Calculated properties

compound, space group, system, method, remark, γ_surf [J m⁻²], measured
RuSr3C4, No. 12, "(010)-oriented surface, 7.5 Å film", HSE06 hybrid DFT, doubtful: it includes the strain energy of another functional's geometry, 1.01, -
AlGa4In, No. 12, "(110)-oriented surface, 11.8 Å film", DFT-LDA, doubtful: it includes the strain energy of another functional's geometry, 0.74, -
RhPt2Al4, R-3m, "(0001) surface, 13.7 Å film", HSE06 hybrid DFT, doubtful: it includes the strain energy of another functional's geometry, 1.56, -
FeSeO, No. 14, "(010)-oriented surface, 5.2 Å film", DFT (PBEsol), -, 0.78, -
SrSeO4, No. 88, "(001)-oriented surface, 12.1 Å film", r2SCAN meta-GGA, -, 0.48, -
Bi4Y5Se, No. 87, "(100)-oriented surface, 4.8 Å film", r²SCAN+D3(BJ)-ATM+SOC, doubtful: it includes the strain energy of another functional's geometry, 0.92, -
ZnCoRuTa, No. 216, "(110)-oriented surface, 12.7 Å film", BLYP, doubtful: it includes the strain energy of another functional's geometry, 1.86, -
β-CsBiS2, P21/c, "(001) surface, 10.8 Å film", CHGNet 0.3.0+D3(BJ) (machine-learned potential), -, 0.33, -
ordered ZnS0.8Te0.2, No. 82, "(100)-oriented surface, 17.4 Å film", HISS, doubtful: it includes the strain energy of another functional's geometry, 0.95, -
IrMgSrO6, No. 149, "(11-20)-oriented surface, 5.2 Å film", MACE-MPA-0 (machine-learned potential), doubtful, 0.55, -
Ga2NP, No. 8, "(010)-oriented surface, 7.0 Å film", r²SCAN+rVV10, -, 0.85, -
hcp Sn, No. 194, "(11-20)-oriented surface, 8.4 Å film", HSE06 hybrid DFT, doubtful: it includes the strain energy of another functional's geometry, 0.37, "Sn (I41/amd): mean surface energy = 0.685 J/m² (in Sn vapour, wire stretching)"
SnCa4P, No. 123, "(101)-oriented surface, 12.3 Å film", HISS+SOC, doubtful: it includes the strain energy of another functional's geometry, 0.50, -
SnPb2STe2, No. 156, "(11-20)-oriented surface, 11.0 Å film", MS1, doubtful: it includes the strain energy of another functional's geometry, 0.28, -
NiCoTaSi3, No. 160, "(11-20)-oriented surface, 9.6 Å film", r2SCAN meta-GGA, -, 2.11, -
ZnNiRuSc, No. 216, "(110)-oriented surface, 8.6 Å film", r2SCAN meta-GGA, -, 1.66, -
MoTa5, No. 65, "(010)-oriented surface, 13.8 Å film", r2SCAN meta-GGA, -, 2.69, -
Ta3Al, Cmcm, "(010) surface, 14.2 Å film", HSE06 hybrid DFT, doubtful: it includes the strain energy of another functional's geometry, 2.87, -
ZnPd5, No. 189, "(10-10)-oriented surface, 12.3 Å film", PET-MAD-S 1.6 (machine-learned potential), -, 1.78, -
Al2BP3, No. 44, "(100)-oriented surface, 3.6 Å film", DFT-LDA, doubtful: it includes the strain energy of another functional's geometry, 0.87, -
ordered PdIn0.75Al0.25, No. 123, "(110)-oriented surface, 11.1 Å film", r²SCAN+SOC, doubtful: it includes the strain energy of another functional's geometry, 0.96, -
ZnCu6Pt5, No. 71, "(001)-oriented surface, 17.1 Å film", HSE06 hybrid DFT, doubtful: it includes the strain energy of another functional's geometry, 1.73, -
AuPd2InSn2, P-3m1, "(11-20) surface, 9.1 Å film", HSE06 hybrid DFT, doubtful: it includes the strain energy of another functional's geometry, 0.67, -
CdPb2Te3, No. 71, "(001)-oriented surface, 13.2 Å film", r2SCAN meta-GGA, -, 0.30, -